Calculated properties

We ran DFT-PBEsol on SrAu2GeS2Se2 [P21212] and found that its m_e* is 0.55 m0.

When B6As5Sb [Cm] is calculated with SCAN+rVV10 (remark: doubtful), the m_e* is 0.29 m0.

We ran GLLB-SC on In5AlP6 [Pm] (+2.25% biaxial strain in the (010) plane) and found that its m_e* is 0.10 m0.

We ran DFT-r2SCAN on Sr3GeO [Pnma] (+1.5% biaxial strain in the (001) plane, other dimensions held) and found that its m_e* is 0.21 m0.

When C3H3BrN2O3 [P21/m] is calculated with r2SCAN+rVV10, the m_e* is 4.09 m0.

We ran DFT-PBEsol on Ga6AlInAs7Sb [Cm] (uniaxial ε_[001] = -1.5%, ε_⊥ = 0) and found that its m_e* is 0.03 m0.

We ran rev-vdW-DF2 on C18H12P4 [P-1] (under 2 GPa pressure) and found that its m_e* is 0.68 m0.

We ran HSEsol on Lu3NbO7 [Pnma] (remark: doubtful) and found that its m_e* is 2.30 m0.

When BaCu3InS4 [Ama2] is calculated with DFT-r2SCAN, the m_e* is 0.25 m0.

We ran rVV10 on C18H16Cl2N4O2Se2 [P-1] and found that its m_e* is 2.21 m0.

When HgZn4SSe4 [I-4m2] is calculated with DFT-PBEsol, the m_e* is 0.07 m0.

When As4N6O [Pnnm] is calculated with r2SCAN+D4, the m_e* is 0.35 m0.

We ran DFT-HSE06 on BaNiC2O6 [R-3m] (remark: not the ground state; doubtful) and found that its m_e* is 1.58 m0.

When Cu6TaVTe8 [P-4m2] (+3% biaxial strain parallel to (110), zero out-of-plane strain) is calculated with DFT-HSE06, the m_e* is 1.61 m0.

We ran DFT-PBEsol on RuF2Cl2 [Cmmm] (remark: not the ground state; doubtful: the gap is so narrow that the bands may be inverted) and found that its m_e* is 2.17 m0.

We ran r2SCAN+D3(BJ) on As2S2Se [R3m] (ε_biax = +0.5% in the (0001) plane) and found that its m_e* is 0.21 m0.

We ran MS-B86bl on HfZrSiO6 [I4mm] and found that its m_e* is 0.28 m0.

When NaBa4Ta3O12 [Im-3m] is calculated with DFT-r2SCAN, the m_e* is 0.83 m0.

When CsCl-type barium selenide is calculated with GLLB-SC, the m_e* is 0.37 m0.

When zinc metasilicate [Amm2] is calculated with DFT-PBEsol, the m_e* is 0.41 m0.

We ran DFT-r2SCAN on BaGa2P2O7 [R32] (remark: doubtful: the cell's symmetry or starting geometry may have kept it from a lower structure) and found that its m_e* is 2.14 m0.

We ran AM05 on BaAl2ZrO6 [P4/mmm] and found that its m_e* is 0.60 m0.

When Zn2Si2P3Bi [C2] is calculated with DFT-HSE06 (remark: doubtful), the m_e* is 0.27 m0.

When LiBi4Nb3O14 [C2/c] is calculated with DFT-PBEsol, the m_e* is 1.22 m0.

When Cs2InF5 [P4/mmm] is calculated with GAM, the m_e* is 0.61 m0.

When LaYO2Te [I4mm] (-0.8% biaxial strain in the (001) plane) is calculated with DFT-HSE06, the m_e* is 2.93 m0.

When GaAl2P3 [Cc] (uniaxial ε_[100] = +2%, ε_⊥ = 0) is calculated with EV93, the m_e* is 0.41 m0.

When rubidium dibromoiodide [R-3m] (ε_[0001] = +1.2%, uniaxial) is calculated with DFT-PBEsol, the m_e* is 0.77 m0.

We ran mBEEF on SrY2F8 [P4/mmm] and found that its m_e* is 0.77 m0.

We ran DFT-PBEsol on KRhGeS4 [Imma] and found that its m_e* is 0.82 m0.

When MgAg2SiTe4 [I-42m] (ε_[110] = -1.5%, uniaxial) is calculated with DFT-r2SCAN, the m_e* is 0.15 m0.

When BaScAuTe3 [Cmcm] is calculated with AK13 (remark: doubtful), the m_e* is 1.18 m0.